DFT results

## intermetallic Nb3V5 in Cmmm, #65
PET-OMat-S (machine-learned potential) results
shear modulus (Hill average): 34.78 GPa
Young's modulus (Hill average): 97.68 GPa
Poisson's ratio (Hill average): 0.404
longitudinal speed of sound in a polycrystal: 5.476 km/s
transverse speed of sound in a polycrystal: 2.197 km/s
elastic Debye temperature: 298.0 K

## BaSn2Te3 (barium tin telluride) in P-3m1, #164
PBEsol results
elastic Debye temperature: 198.2 K

## Bi2La8As3PTe2 in C2/m, #12
PBEsol results
energy of formation: -1.5 eV/atom

## MgTe (magnesium telluride) in P42/mnm, #136, (1 0 0) surface, 11.6 Å film
HSE06 results
calculated band gap: 3.4 eV
experimental value: bulk MgTe (zincblende, F-43m): band gap 3.4 eV (direct, low temperature)

## FeAu4, (101) film, about 8 Å thick ({551} on the underlying cubic axes), with Cu for the outermost Au
PBEsol results
mean distance to the nearest neighbour: 2.616 Å
height between the outermost atoms: 7.087 Å
distance from a replaced site to the nearest atom of the rest of the film: 2.487 Å

## Ru3CoGeSi3 in R3, #146
PBEsol results
density of states within about 0.4 eV of the Fermi level: 0.589 states/eV per atom
spin polarisation near the Fermi level: 3.75 %
largest spin moment on one atom: 0.434 μB

## ZrPdGe (zirconium palladium germanide) in P21/m, #11, Pd(Zr)⁰ center (next to 5 Ge, 6 Pd and 4 Zr), 36-atom cell, from the pure elements
HSE06 results
remark: doubtful: it includes the strain energy of another functional's geometry
defect formation energy: 2.2 eV

## NbAlCN in P3m1, #156, Cl(C) center, 1 in 9
r²SCAN+D3(BJ)-ATM results
density of states within about 0.4 eV of the Fermi level: 0.317 states/eV per atom

## ilmenite-type SnCaO3, Na(Ca) center, 1 in 8
r²SCAN50 results
calculated gap between filled and empty levels: 0.000 eV
net spin moment of the cell: 1 μB
largest spin moment on one atom: 0.169 μB

## WRh6Sn in P4/mmm, Ta substituting for W, 1 in 4
r2SCAN results
density of states within about 0.4 eV of the Fermi level: 0.647 states/eV per atom

## Ir2NiGe4, (001) film, about 11 Å thick (on the ordered crystal's own axes), with Pt for the outermost Ir
r2SCAN results
density of states within about 0.2 eV of the Fermi level: 0.390 states/eV per atom

## Mo2AlN (molybdenum aluminum nitride) in P63/mmc, #194, P(N) center, 25% P
rSCAN results
density of states within about 0.4 eV of the Fermi level: 0.575 states/eV per atom

## BSe, freestanding sheet
r2SCAN results
electron affinity: 2.6 eV

## chalcopyrite AlCuS2 in I-42d, #122, Ir(Al) center, 1 in 8
HSE06 results
net spin moment of the cell: 2 μB
largest spin moment on one atom: 1.088 μB

## Mo2YSi2C in P4/mmm, #123, Ga(Si) center, 1 in 16
r2SCAN results
substitution energy: 0.3 eV

## RbK2Bi in P-6m2, (11-20) surface, 9.3 Å film
HSE06 results
electron affinity: 2.6 eV

## AgHS in Ama2, #40, Se(S) center, 1 in 8
N12-SX results
calculated widest gap near the Fermi level: 1.952 eV
calculated gap between filled and empty levels: 1.952 eV

## Ni2Cu3 in C2/m
HSE06 results
calculated band gap: 0.0 eV

## intermetallic Mg4AgIn5(1 1 0) surface in P4/mmm, #123, 9.1 Å film
LDA results
work function: 3.9 eV

## GeAs2Te4 in R-3m, #166, freestanding sheet, 1 layer
r2SCAN results
ionization energy: 4.8 eV

## intermetallic PdAu3Al in C2/m, #12
EAM (force field) results
shear modulus (Hill average): 30.22 GPa
Young's modulus (Hill average): 84.77 GPa
Poisson's ratio (Hill average): 0.402
longitudinal speed of sound in a polycrystal: 3.566 km/s
transverse speed of sound in a polycrystal: 1.441 km/s
elastic Debye temperature: 190.7 K

## 1T-TiSe2 in P-3m1
rev-vdW-DF2 results
lattice constant a: 3.519 Å
lattice constant c: 5.994 Å
experimental value: a = 3.535, c = 6.004 Å (octahedral)

## intermetallic Hf6CuZn5 in C2/m, #12
PBEsol results
density of states within about 0.4 eV of the Fermi level: 0.706 states/eV per atom

## intermetallic Ru2RhAl3(10-10) surface in P-3m1, #164, 18.2 Å film
LDA results
remark: doubtful: it includes the strain energy of another functional's geometry
surface energy: 3.0 J/m2